| formula | space group | theory | result |
|---|---|---|---|
| GaRhTh | P-62m | DFT-r2SCAN | D(E<sub>F</sub>) with spin-orbit interaction 0.58 per eV per atom |
| CuPt<sub>4</sub>Ni<sub>2</sub>Co | P4mm | DFT-HSE06 | theoretical band gap 0.00 eV |
| PuPb<sub>2</sub>O<sub>5</sub> | C2/m | DFT-r2SCAN | valence-band effective DOS at 300 K 2.8e+21 per cm³; splitting between the top valence band and the next same-spin band 0.49 eV |
| Au<sub>2</sub>NiBa<sub>8</sub> | C2/m | DFT-r2SCAN | total spin magnetic moment with spin-orbit coupling 0.12 μB per formula unit |
| PdZrMgSc | P4mm | DFT-r2SCAN | electric field gradient V<sub>zz</sub> at Sc 1.02 ×10²¹ V/m²; electric field gradient asymmetry η at the scandium nucleus 0.00; Sc quadrupolar coupling magnitude 5.43 MHz; highest-frequency Sc NQR line 1.16 MHz; electric field gradient V<sub>zz</sub> at Mg -0.11 ×10²¹ V/m²; electric field gradient asymmetry η at the magnesium nucleus 0.00 |
| Np<sub>2</sub>PaNa<sub>3</sub>Te<sub>6</sub> | C2/m | r2SCAN+rVV10 | average net Bader charge per Na atom 0.85 e; average net Bader charge per Pa atom 1.83 e; average net Bader charge per Np atom 1.61 e; average net Bader charge per Te atom -1.27 e |
| PtPd<sub>9</sub>V<sub>2</sub> | P4/mmm | DFT-r2SCAN | V/N 14.7 Å³/atom |
| Cm<sub>2</sub>SiAt<sub>2</sub> | P-3m1 | r2SCAN+rVV10 | density of electronic states at ε<sub>F</sub> 0.11 per eV per atom |